1. cristobalite-type GeO2 in P41212, tetragonal, substitutional Al impurity at the Ge site (Al_Ge), 1 out of 8: DFT-PBE (remark: doubtful) net spin magnetization integrated over the cell 0.000 μ_B, largest atomic spin magnetic moment 0.000 μ_B
2. hexagonal Na6MnTe4 in P63mc, hexagonal, substitutional Sb impurity at the Te site (Sb_Te) (7-fold site), Sb doping level: 12.5%: DFT (LDA) net spin magnetization integrated over the cell 9 μ_B, largest atomic spin magnetic moment 3.911 μ_B